First-principles data

* Ta4CoIr3Ge4 (Pm): r2SCAN meta-GGA mean separation ⟨d⟩ between cobalt and its 4 closest neighbors 2.381 Å, mean separation ⟨d⟩ between iridium and its 4 closest neighbors 2.470 Å
* Ca2CoCu2O5 (Cmmm): r2SCAN meta-GGA mean separation ⟨d⟩ between cobalt and its 4 closest neighbors 1.909 Å
* Sr3Co2RhIr3Ge6 (F222): r2SCAN meta-GGA mean separation ⟨d⟩ between cobalt and its 4 closest neighbors 2.391 Å
* Ca3Mn2CoRu3P6 (F222): GGA-PBEsol mean separation ⟨d⟩ between cobalt and its 4 closest neighbors 2.302 Å